DFT results

1. Ti3Si2 [P4/mbm]: SOGGA E_form -0.89 eV/atom
2. Y₃CuZn₂ [P4/mmm, no. 123]: GGA-PBEsol E_form -0.31 eV/atom
3. Zn₂CdHgAs₈ [C222, no. 21]: WC (remark: doubtful: it includes the strain energy of another functional's geometry) E_form -0.01 eV/atom
4. Ca₂ScSbO₆ [Fm3̄m, no. 225]: GGA-PBEsol E_form -2.70 eV/atom
5. ScAgF₄ [P2₁/c, no. 14]: PET-MAD-S 1.6 (machine-learned potential) E_form -3.23 eV/atom
6. BaAuIn₂Si [I4mm, no. 107]: GGA-PBEsol E_form -0.50 eV/atom
7. Y₃ScBiTe₃ [Amm2, no. 38]: GGA-PBEsol E_form -1.23 eV/atom
8. YZr₄N₄ [I4/m, no. 87]: mBEEF (remark: doubtful: it includes the strain energy of another functional's geometry) E_form -1.67 eV/atom
9. SnHgSe2 [R3m]: r²SCAN+D3(BJ) E_form -0.21 eV/atom
10. Th₃Pt₄ [R3̄, no. 148]: GGA-PBEsol E_form -1.17 eV/atom
11. ordered K₀.₆Na₀.₄I [Immm, no. 71]: r²SCAN E_form -1.72 eV/atom
12. PbMn₂I₆ [C2/m, no. 12], sheet, 1 layer: r²SCAN+rVV10 E_form -0.99 eV/atom
13. KAg₃ZrS₄ [P4̄3m, no. 215]: LAK E_form -1.02 eV/atom
14. NbTi2Te6 [C2/m]: r²SCAN+D3(BJ) E_form -0.70 eV/atom
15. Ru3Ni2Cu [C2]: rVV10 (remark: doubtful: it includes the strain energy of another functional's geometry) E_form 0.20 eV/atom
16. WFe2Ni [I-4m2]: r²SCAN E_form 0.14 eV/atom
17. Mg₂Au₃Ag₄ [C2/m, no. 12]: r²SCAN-L (remark: doubtful: it includes the strain energy of another functional's geometry) E_form -0.23 eV/atom
18. ordered Zr₀.₅Ti₀.₅O₂ [I4₁md, no. 109]: MS-PBEl (remark: doubtful: it includes the strain energy of another functional's geometry) E_form -3.18 eV/atom [measured: ZrTiO4 (Pbcn): formation enthalpy -2024.1 kJ/mol (298 K)]
19. Mg₂Y₃Au₃Zn [Amm2, no. 38]: PET-OMat-S (machine-learned potential) E_form -0.71 eV/atom
20. HfW2RuO8 [Cmm2]: HSE (remark: doubtful: it includes the strain energy of another functional's geometry) E_form -2.09 eV/atom
21. SrIn₅ [P6/mmm, no. 191]: HSE (remark: doubtful: it includes the strain energy of another functional's geometry) E_form -0.26 eV/atom
22. Sc₂NiIn₂Sn₄ [Cmmm, no. 65]: r²SCAN E_form -0.38 eV/atom
23. Sc₂PdCuAl₄ [Amm2, no. 38]: HSE (remark: doubtful: it includes the strain energy of another functional's geometry) E_form -0.70 eV/atom
24. Ni₂Pt₂Al₃Si₅ [Fmm2, no. 42]: OFR2 (remark: doubtful: it includes the strain energy of another functional's geometry) E_form -0.59 eV/atom